SrCaHfZrO6 (space group F-43m) by r²SCAN+rVV10 (remark: doubtful) -> hole conductivity effective mass (directional harmonic mean) 1.261 mₑ
Al2GaBAs4 (space group P-42m), +2.4% biaxial strain parallel to (001), zero out-of-plane strain by HSE06@PBE -> theoretical direct band gap 1.348 eV
K2BiNbO6 (space group P4/mmm), lattice parameters set to K2TaNbO6 values by LDA (remark: doubtful) -> density of states within about 0.2 eV of the Fermi energy 0.087 states/eV per atom
NiAs-type nickel(II) telluride, -0.5% biaxial strain parallel to (0001) by MACE-MPA-0 (machine-learned potential) -> lowest zone-center optical phonon frequency (negative if imaginary) 85.52 cm-1
wurtzite BeO (space group P63mc), +1% biaxial strain in the (0001) plane by Tersoff (force field) -> strain energy 2.476 meV/atom, half-trace of the in-plane stress tensor (compression negative) 5.258 GPa
O3-NaCrO2 (space group R-3m), on the lattice of NaNiO2 by PBEsol -> highest spin magnetic moment among all atomic sites 2.813 μB
Ga4N3Cl3, 2D form, uniaxially strained by +1% along a shortest lattice vector by PET-OMat-S+D3(BJ) (machine-learned potential) -> strain energy 1.068 meV/atom, uniaxial membrane stress (negative in compression) 1.246 N/m
NaInW2O8 (sodium indium tungstate) (space group P2), lattice parameters set to CuInW2O8 values by WC -> theoretical energy gap 3.1 eV